Computed values

Task: estimate the an optimally tuned hybrid (PBE-based) result for B-Ta2O5 (C2/c).
Answer: tuned share of exact exchange at short range 24.7 % and spread of the Wannier function that it's tuned on 1.06 Å²

Task: estimate the an optimally tuned hybrid (PBE-based) result for tetragonal LaVO4 (I41/amd).
Answer: tuned share of exact exchange at short range 22.3 % and spread of the Wannier function that it's tuned on 1.08 Å²

Task: estimate the an optimally tuned hybrid (PBE-based) result for BiScTe₃ (R3m).
Answer: tuned share of exact exchange at short range 30.6 % and spread of the Wannier function that it's tuned on 3.81 Å²

Q: What does an optimally tuned hybrid (PBE-based) give for PaSbO5 (Pmma)?
A: The tuned share of exact exchange at short range is 27.3 % and the spread of the Wannier function that it's tuned on is 0.86 Å².

Q: What does an optimally tuned hybrid (PBE-based) give for lanthanum borogermanate stillwellite (P3₁)?
A: The tuned share of exact exchange at short range is 28.6 % and the spread of the Wannier function that it's tuned on is 1.07 Å².

Task: estimate the an optimally tuned hybrid (PBE-based) result for monoclinic As2Se3 (P21/c).
Answer: tuned share of exact exchange at short range 25.8 % and spread of the Wannier function that it's tuned on 2.87 Å²

Q: What does an optimally tuned hybrid (PBE-based) give for rock-salt lithium bromide?
A: The tuned share of exact exchange at short range is 48.0 % and the spread of the Wannier function that it's tuned on is 1.74 Å².

Task: estimate the an optimally tuned hybrid (PBE-based) result for LuSnSbO6 (P312).
Answer: tuned share of exact exchange at short range 26.3 % and spread of the Wannier function that it's tuned on 0.91 Å²

Task: estimate the an optimally tuned hybrid (PBE-based) result for Sr4Hf3TiO12 (P-1).
Answer: tuned share of exact exchange at short range 27.3 % and spread of the Wannier function that it's tuned on 1.25 Å²

Task: estimate the an optimally tuned hybrid (PBE-based) result for LaCuTeS (P21/c).
Answer: tuned share of exact exchange at short range 29.3 % and spread of the Wannier function that it's tuned on 3.54 Å²

Task: estimate the an optimally tuned hybrid (PBE-based) result for wurtzite-stannite copper cadmium germanium sulfide.
Answer: tuned share of exact exchange at short range 26.0 % and spread of the Wannier function that it's tuned on 0.64 Å²

Task: estimate the an optimally tuned hybrid (PBE-based) result for La₃SbS₆ (Cmc2₁).
Answer: tuned share of exact exchange at short range 24.6 % and spread of the Wannier function that it's tuned on 2.57 Å²

Q: What does an optimally tuned hybrid (PBE-based) give for Zn₂Si₂As₃P (C2)?
A: The tuned share of exact exchange at short range is 26.0 % and the spread of the Wannier function that it's tuned on is 3.34 Å².

Task: estimate the an optimally tuned hybrid (PBE-based) result for ilmenite-type CuVO₃ (R3̄).
Answer: tuned share of exact exchange at short range 17.1 % and spread of the Wannier function that it's tuned on 3.23 Å²

Task: estimate the an optimally tuned hybrid (PBE-based) result for SrMgAsF (P4/nmm).
Answer: tuned share of exact exchange at short range 29.4 % and spread of the Wannier function that it's tuned on 3.44 Å²

Q: What does an optimally tuned hybrid (PBE-based) give for Cu₂Ga₂Te₃S (C2)?
A: The tuned share of exact exchange at short range is 28.9 % and the spread of the Wannier function that it's tuned on is 3.24 Å².

Task: estimate the an optimally tuned hybrid (PBE-based) result for chalcopyrite copper gallium sulfide.
Answer: tuned share of exact exchange at short range 25.0 % and spread of the Wannier function that it's tuned on 3.61 Å²